| crystal | symmetry | case | experiment | theory | result |
|---|---|---|---|---|---|
| MnPd4Al5 | P4/mmm | - | - | r2SCAN+SOC | orbital moments (spins along c, Mn) 0.021 μB; orbital moments (spins along a, Mn) 0.010 μB |
| orthorhombic Ba2P (barium phosphide) | Pnnm, #58 | - | - | r2SCAN+rVV10 | field gradient's asymmetry (Ba) 1; field gradient's asymmetry (P) 0.48 |
| tetragonal Ba2CaWO6 (barium calcium tungsten oxide) | I4/m, #87 | Ca_W defect, in the growth regime where the defect forms most readily | - | r2SCAN with HSE06 band edges | formation energy with Fermi level in mid gap 3.96 eV |
| monoclinic Sr-Au-In compound Sr3AuIn3 | C2/m, #12 | 197Au Mössbauer resonance | - | r2SCAN | quadrupole splitting (Au) -2.17 mm/s; field gradient Vzz (Au) -20.5 ×10²¹ V/m²; field gradient's asymmetry (Au) 0.04 |
| chalcopyrite CuInSe2 | I-42d | on the HSE06 structure | band gap 1.0 eV | G0W0 from HSE06 | calculated least direct gap 1.10 eV |
| orthorhombic La-Ir-In compound LaIrIn4 | Cmcm, #63 | - | - | r2SCAN | field gradient Vzz (Ir) 7.49 ×10²¹ V/m²; field gradient's asymmetry (Ir) 0.51 |
| cubic Cu3SbSe4 | P-43m, #215 | - | - | r2SCAN | lowest plasmon 16.54 eV |
| orthorhombic Nb-W-Ir compound NbWIr2 | Pmmm, #47 | 193Ir Mössbauer resonance | - | r2SCAN | quadrupole splitting (Ir) 0.02 mm/s |